| formula | case | theory | remark | energy of the initial state relative to the neutral site alone and HCl in the gas [eV] | energy of the final state relative to the neutral site alone and HCl in the gas [eV] |
|---|---|---|---|---|---|
| V_O near the SiO2/Si(001) interface | 0.0 Å into the Si from interface 1, total charge 0, reaction: among the atoms of Si-Si + HCl, a step that breaks Si-Si and Cl-H and forms Si-H, Si-H and Si-Cl | r2SCAN+rVV10 | one path at one site in one model; not checked against measurements | 0.37 | 0.93 |